Task: estimate the r2SCAN+D3(BJ)-ATM result for tetragonal LaBi2O4Br (space group P4/mmm, No. 123) (+1.6% [100] uniaxial strain).
Answer: computed band gap 1.48 eV